Calculated properties

| Compound | Symmetry | System | Theory | Remark | γ$_{surf}$ [J m-2] |
|---|---|---|---|---|---|
| platinum tin antimonide (Pt$_{2}$SnSb$_{3}$) | No. 6 | (10-1) facet | r2SCAN | - | 0.97 |
| manganese phosphide (Mn$_{3}$P) | No. 82 | (110) facet | r2SCAN | - | 1.12 |
| Hg$_{4}$SiS$_{6}$(100) slab | No. 9 | - | r2SCAN | - | 0.25 |
| thallium vanadium oxide (Tl$_{4}$V$_{2}$O$_{7}$) | No. 164 | (10-11) facet | r2SCAN | - | 0.27 |
| intermetallic LaMg$_{2}$Bi$_{2}$(10-11) slab | No. 164 | - | r2SCAN | - | 0.42 |
| intermetallic Ti$_{4}$PdZn(102) slab | No. 123 | - | r2SCAN | - | 2.08 |
| iron germanide (FeGe) | No. 12 | (100) facet | r2SCAN | - | 1.22 |
| ZnFeO(PO4) | Cc | (100) surface | r2SCAN+U | - | 0.38 |
| MoBe3 | R-3m | (10-11) surface | r2SCAN | - | 3.13 |
| Hf2Ni | I4/mcm | (111) surface, no spin | r2SCAN | - | 2.14 |
| intermetallic Ta$_{5}$Mo$_{6}$Fe(100) slab | No. 71 | - | r2SCAN | - | 2.83 |
| ilmenite NiTiO3 | R-3 | (10-17) surface | r2SCAN | - | 1.14 |
| magnesium palladium phosphide (MgPd$_{3}$P$_{2}$) | No. 12 | (311) facet | r2SCAN | - | 0.91 |
| intermetallic MnFe$_{6}$Al$_{3}$(001) slab | No. 11 | - | r2SCAN | - | 2.08 |
| CuGaSeS | I212121 | (110) surface | r2SCAN | - | 0.47 |
| intermetallic HfNi$_{5}$(331) slab | No. 216 | - | r2SCAN | - | 2.56 |
| intermetallic Hf$_{2}$Zn(110) slab | No. 139 | - | r2SCAN | - | 2.02 |
| intermetallic Zr$_{4}$MnCu(110) slab | No. 124 | - | r2SCAN | - | 1.87 |
| calcium nickel phosphide (CaNi$_{4}$P$_{3}$) | No. 62 | (100) facet, nonmagnetic calculation | r2SCAN | - | 0.79 |
| calcium manganese oxide (Ca$_{2}$MnO$_{4}$) | No. 139 | (001) facet | r2SCAN | - | 0.94 |
| C$_{12}$TeF$_{10}$(10-2) slab | No. 4 | - | r2SCAN+D4 | - | 0.10 |
| CuAsTe(100) slab | No. 62 | - | r2SCAN+rVV10 | - | 0.50 |
| ScSeS(100) slab | No. 62 | - | r2SCAN+rVV10 | - | 0.36 |
| B$_{8}$O(011) slab | No. 8 | - | r2SCAN | may be polar | 3.20 |
| ordered AgBSe$_{1.5}$S$_{0.5}$(210) slab | No. 5 | - | r2SCAN | - | 0.28 |
| intermetallic MnIn$_{4}$(411) slab | No. 229 | - | r2SCAN | perhaps lowered by a distortion | 0.73 |
| Li$_{4}$P$_{2}$O$_{8}$·4H$_{2}$O(10-1) slab | No. 14 | - | r2SCAN+rVV10 | perhaps lowered by a distortion | 0.42 |
| Ni$_{4}$GeB(001) slab | No. 11 | nonmagnetic calculation | r2SCAN | - | 1.73 |
| lanthanum manganese copper arsenide (La$_{2}$Mn$_{3}$Cu$_{9}$As$_{7}$) | No. 174 | (21-30) facet | r2SCAN | - | 0.98 |
| intermetallic MnCo(310) slab | No. 221 | - | r2SCAN | - | 2.33 |
| RhZn7 | Fm-3m | (110) surface | r2SCAN | - | 1.05 |
| B6As | R-3m | (10-11) surface | r2SCAN | - | 2.23 |